Calculated properties

With rev-vdW-DF2, we obtain for subsurface interstitial S under the Al/Rh-terminated RhAl(110) surface (1.3 S atoms/nm², most stable site 2.15 to 4.3 Å deep) (remark: this method missed its lab check on pure metals; metastable, as a structure with a displaced host atom lies lower) an absorption energy E_abs (S from gaseous H₂S minus H₂, negative values exothermic) of 4.54 eV and an energy relative to the adsorbed state S* of 6.11 eV.